{"formula": "Si0.09375Ge0.90625/Si heterojunction, strained to Si0.25Ge0.75 (001)", "xc": "HSE06 + spin-orbit coupling", "conduction band discontinuity ΔE_c (positive if higher in Si) [eV]": -0.737, "valence band discontinuity ΔE_v (positive if higher in Si0.09375Ge0.90625) [eV]": 0.558, "calculated band gap of Si0.09375Ge0.90625 [eV]": 0.806, "calculated band gap of Si [eV]": 0.627}
{"formula": "W (110)/MgGa2O4 (001)", "xc": "r2SCAN+rVV10 with HSE06 band edges", "E_c − E_F at the interface [eV]": 1.09}
{"formula": "Fm-3m Al(111) on R-3m RbLuS2(10-14)", "xc": "r2SCAN+rVV10", "remark": "this method failed a lab check: work of separation", "work of separation W_sep [J/m^2]": 0.567}
{"formula": "Ruddlesden-Popper SrLa2Al2O7", "sg": "I4/mmm", "xc": "r²SCAN", "atomic volume [Å3/atom]": 12.1}
{"formula": "P63/mcm Nb5N6(0001) on Fm-3m PbTe(111), fit 2", "xc": "r2SCAN+rVV10", "minimum distance across the interface d_min [Å]": 2.50, "interface dipole Δ [eV]": 0.178}
{"formula": "SiO2 (001) (P4_12_12) with an AlF3 (01-12) (R-3c) overlayer", "xc": "r2SCAN+rVV10 with HSE06 band edges", "valence band discontinuity ΔE_v (positive if higher in AlF3) [eV]": -1.87, "conduction band discontinuity ΔE_c (positive if higher in AlF3) [eV]": 1.32}
{"formula": "NbW9(102) surface", "sg": "P2/m", "xc": "r²SCAN", "electron work function [eV]": 4.51}
{"formula": "AlPO4 (0001) (P3_121)/SiO2 (10-10) (P3_221) junction, coincidence cell 2", "xc": "r2SCAN+rVV10", "minimum distance across the interface d_min [Å]": 1.67}
{"formula": "ThNi2RuBe2(100) surface", "sg": "Cmmm", "case": "spin-paired calculation", "xc": "r²SCAN", "electron work function [eV]": 3.88}
{"formula": "AlP (110) (F-43m)/LaAlO3 (110) (Pm-3m) junction", "xc": "r2SCAN+rVV10", "work of separation W_sep [J/m^2]": 2.09, "minimum distance across the interface d_min [Å]": 1.82, "interface dipole Δ [eV]": 2.00}
{"formula": "CaO2 (001) (I4/mmm) with a LiCl (100) (Fm-3m) overlayer", "xc": "r2SCAN+rVV10 with HSE06 band edges", "valence band discontinuity ΔE_v (positive if higher in LiCl) [eV]": -1.22, "conduction band discontinuity ΔE_c (positive if higher in LiCl) [eV]": 1.56}
{"formula": "P-3m1 HfTe2(0001) on F-43m AlAs(111)A, fit 2", "xc": "r2SCAN+rVV10 with HSE06 band edges", "remark": "this method failed a lab check: a barrier's change between two metals on one substrate", "E_c − E_F at the interface [eV]": 1.74, "E_F − E_v at the interface [eV]": 0.242}